Simulation summary

When monoclinic LiNbO3 (C2/c) is calculated with PBE0@PBE, the theoretical VBM–CBM gap is 6.34 eV. Experiment gives LiNbO3 (R3c) an optical gap of 3.78 eV (single crystal, indirect, non-reduced crystal, optical absorption).
We ran rev-vdW-DF2 on orthorhombic SiCO4 (Cmmm) and found that its lowest zone-centre optic mode frequency (negative when imaginary) is -680.9 cm^-1.
We ran PBE+D3 on trigonal Mg3Cd2Zn3O8 (P3m1) (-3% uniaxial deformation along [1-100]) and found that its harmonic average of the effective mass of holes over crystal directions is 0.777 m0.
When a sheet of GaTe (+2% uniaxial strain in its plane, at right angles to a shortest lattice vector) is calculated with PBE+D3(BJ), the ionisation energy is 5.28 eV.
When tetragonal InGaTe2 (I4/mcm) ((001)-plane biaxial strain: +1.2%) is calculated with CHGNet 0.3.0 (machine-learned potential), the elastic strain energy is 0.398 meV atom⁻¹ and the direction-averaged in-plane stress σip (positive for tension) is 0.158 GPa.
When half-Heusler HfNiSi is calculated with LDA, the ΔEf is -0.89 eV/atom.
When trigonal Co5Ag2Cu (P3m1) ((0001)-plane biaxial strain: -2.25%) is calculated with MACE-MPA-0 (machine-learned potential), the average volume per atom is 12.6 Å³ per atom.
We ran revPBE on monoclinic Al2GeSiO7 (Cm) and found that its effective mass of electrons is 0.45 m0.
When MgZnSe2 (Cm) is calculated with PBEsol, the lowest zone-centre optic mode frequency (negative when imaginary) is 48.86 cm^-1.
We ran PBEsol on VGe2Sb (R3m) and found that its average volume per atom is 19.2 Å³ per atom.
We ran PBE on trigonal GeZn3O4 (P3m1) and found that its theoretical direct gap Eg,dir is 0.961 eV.
We ran PBEsol on hexagonal Ba2Ag2PBi (P-6m2) ((11-20)-plane biaxial strain: +0.75%) (remark: doubtful) and found that its density of electronic states g(E) within roughly 0.2 eV on either side of the Fermi level is 0.093 states/eV per atom.